Simulation summary

We ran r2SCAN+D4 on Ga$_{3}$InTe$_{2}$Se$_{2}$ (space group P3m1) (remark: doubtful) and found that its electron effective mass m* is 0.12 mₑ.
We ran DFT (PBEsol) on SnSi$_{3}$O$_{8}$ (space group P3m1) and found that its electron effective mass m* is 0.96 mₑ.